DFT results

At the DFT (r2SCAN) level, LaMg3N3 (C2/m) shows a theoretical density of 4.29 g cm⁻³, a formation energy with respect to competing phases of 36 meV atom⁻¹ and an atomization energy per atom of 4.41 eV per atom.

According to DFT (r2SCAN), HfFe9Ge4Si2Bi (R3m) has a theoretical density of 8.64 g cm⁻³, a formation energy with respect to competing phases of 104 meV atom⁻¹, an atomization energy per atom of 4.55 eV per atom and a N(E_F) of 0.39 per eV per atom.

According to DFT (r2SCAN), CuGa2 (Fm-3m) has a theoretical density of 7.09 g cm⁻³, a formation energy with respect to competing phases of -22 meV atom⁻¹, an atomization energy per atom of 3.29 eV per atom and a N(E_F) of 0.29 per eV per atom.

According to r2SCAN+U, La2TbScO6 (P21/c) (no spin) has a theoretical density of 6.64 g cm⁻³.

According to DFT (r2SCAN), ZrNb2O5 (P-1) has a theoretical density of 5.81 g cm⁻³, a formation energy with respect to competing phases of 49 meV atom⁻¹ and an atomization energy per atom of 7.07 eV per atom.

At the r2SCAN+rVV10 level, SnTe (R-3m) shows a theoretical density of 6.08 g cm⁻³, a formation energy with respect to competing phases of 22 meV atom⁻¹, an atomization energy per atom of 3.25 eV per atom and a N(E_F) of 0.03 per eV per atom. Measurements on SnTe (Fm-3m) find a cohesive energy of 568 kJ/mol (heats of formation). Measurements on SnTe (β, cubic, Fm-3m) find a density of 6.445 g/cm³.

At the r2SCAN+rVV10 level, ZnSi2Bi2 (P1) shows a theoretical density of 7.27 g cm⁻³, a formation energy with respect to competing phases of 81 meV atom⁻¹, an atomization energy per atom of 3.20 eV per atom and a N(E_F) of 0.23 per eV per atom.

According to DFT (r2SCAN), Gd3Y5O12 (P1) has a theoretical density of 6.04 g cm⁻³, a formation energy with respect to competing phases of 1 meV atom⁻¹ and an atomization energy per atom of 7.15 eV per atom.

At the optB86b-vdW level, tellurium dioxide (I-42d) shows a theoretical density of 6.08 g cm⁻³ and a formation energy with respect to competing phases of 58 meV atom⁻¹. Experiment gives TeO2 (paratellurite, P41212) a density of 5.99 g/cm³ (298 K).

According to DFT (r2SCAN), Zn2MoO5 (C2/c) has a theoretical density of 4.32 g cm⁻³, a formation energy with respect to competing phases of 77 meV atom⁻¹ and an atomization energy per atom of 4.67 eV per atom.

At the DFT (r2SCAN) level, Sr2TiSiO6 (P-1) shows a theoretical density of 4.01 g cm⁻³, a formation energy with respect to competing phases of 84 meV atom⁻¹ and an atomization energy per atom of 6.28 eV per atom.

According to DFT (r2SCAN), YAuF6 (P21/c) has a theoretical density of 6.11 g cm⁻³, a formation energy with respect to competing phases of 17 meV atom⁻¹ and an atomization energy per atom of 4.42 eV per atom.